RPBE gives a Pt monovacancy (VPt) in Pt$_{2}$Al$_{3}$ intermetallic (P$\bar{3}$m1, no. 164) (remark: the same calculation in r2SCAN missed its lab check on diffusion in compounds) an activation energy for migration within the ab plane of 2.34 eV and a basal-plane diffusion activation energy Q, E$_{f}$ + E$_{m}$, stoichiometric composition at 300 °C of 3.74 eV.
DFT (PBEsol) gives P hopping between interstitial positions in wurtzite aluminum nitride (P6$_{3}$mc, no. 186) (path: the lowest for long-range travel, charge -1) (remark: not checked against measurements) a diffusion energy barrier of 1.30 eV, a pressure derivative of the migration barrier, dE_m/dP of 0.5 Å^3, a biaxial strain sensitivity of the activation energy for migration, (001) plane, tension positive of -63 meV/%, a lower limit over orientations of the slope of hopping barrier versus tensile strain, uniaxial loading along [100] of -71 meV/% and a maximum strain derivative of the migration barrier over orientations, uniaxial stress along [100] (tensile strain positive) of 75 meV/%.
DFT (PBEsol) gives Zr migration by the vacancy mechanism in β-Ga2O3 (C2/m) (path: the lowest for long-range travel along one line, on Ga's site, paired with a vacancy of Ga, charge -2) (remark: depends on the cell's size; not checked against measurements) a diffusion energy barrier of 2.24 eV.
RPBE gives the Si vacancy on Si-terminated CrB-type ScSi(110) (ideal cut, lowest-energy termination) (remark: the same calculation in r2SCAN missed its lab check on pure metals' adatoms; uses lower magnetic states in which it wasn't relaxed; this ideal face wouldn't be stable in equilibrium) a migration barrier parallel to [001] of 0.86 eV and a sum of formation and migration energies for diffusion along [001], stoichiometric composition at 300 °C of 1.15 eV.
r2SCAN meta-GGA predicts that the Al vacancy on Al/Y-terminated D019 Al3Y(0001) (unreconstructed surface) (remark: this method missed its lab check on pure metals' adatoms; this ideal face wouldn't be stable in equilibrium) has a migration energy E$_{m}$ of 0.84 eV and a Q (E$_{f}$ + E$_{m}$) for the stoichiometric crystal at 300 °C of 1.20 eV.
DD-r2SCAN gives F migration by the vacancy mechanism in rutile GeO2 (P42/mnm) (path: the lowest for long-range travel, on O's site, paired with a vacancy of O, charge +1) (remark: not checked against measurements) a diffusion energy barrier of 3.83 eV.
DD-PBE0 gives diffusion of the B interstitial or interstitialcy along the Σ19 (331)[1-10] symmetric tilt grain boundary in diamond-cubic Si (net charge 0 e) (remark: not checked against measurements) an E$_{m}$ along [11$\bar{6}$] of 1.34 eV.
RPBE predicts that Zr_Al-V_Al pair in ZrAl intermetallic (Cmcm, no. 63) (remark: the same calculation in r2SCAN missed its lab check on diffusion in compounds; a lower path may exist) has a migration energy E$_{m}$ (∥ b) of 2.12 eV and an activation energy for diffusion along b (formation + migration), stoichiometric crystal at 300 °C of 4.99 eV.
r2SCAN meta-GGA gives vacancy-mediated Ru diffusion in rhodium (Fm$\bar{3}$m, no. 225) (on the Rh sublattice, in a pair with one Rh vacancy) (remark: not checked against measurements) a migration barrier in all three dimensions of 2.08 eV, a highest transition-state energy among the impurity hops, referenced to the ground-state impurity–vacancy complex of 2.08 eV and an impurity–vacancy binding energy (positive if attractive) of 0.00 eV.
r2SCAN meta-GGA predicts that Ca_Si-V_Si pair in calcium monosilicide (Cmcm, no. 63) (remark: this method missed its lab check on diffusion in compounds; a lower path may exist; uses lower magnetic states in which it wasn't relaxed) has a migration barrier along the a axis of 2.75 eV, an activation energy for diffusion along a (formation + migration), stoichiometric crystal at 300 °C of 6.47 eV, a migration energy E$_{m}$ (∥ b) of 2.94 eV and an activation energy for diffusion along b (formation + migration), stoichiometric crystal at 300 °C of 6.65 eV.
optB86b-vdW on r2SCAN geometries gives vacancy-mediated Zn diffusion in scandium trialuminide (Pm$\bar{3}$m, no. 221) (on the Al sublattice, in a pair with one Al vacancy) (remark: not checked against measurements; activation energies built on it missed their lab check) a migration barrier in all three dimensions of 0.95 eV and a highest transition-state energy among the impurity hops, referenced to the ground-state impurity–vacancy complex of 0.80 eV.
DFT (PBEsol) predicts that an adatom of lutetium on the Lu–Si-terminated (001) facet of LuSi in the CrB structure (unreconstructed surface) (remark: the same calculation in r2SCAN missed its lab check on pure metals' adatoms; this ideal face wouldn't be stable in equilibrium) has a migration barrier parallel to [100] of 1.39 eV, a sum of formation and migration energies for diffusion along [100], stoichiometric composition at 300 °C of 2.92 eV, a hopping barrier across [100] of 1.65 eV and a ΔE$_{f}$ + ΔE$_{m}$ for diffusive transport perpendicular to [100], stoichiometric crystal at 300 °C of 3.18 eV.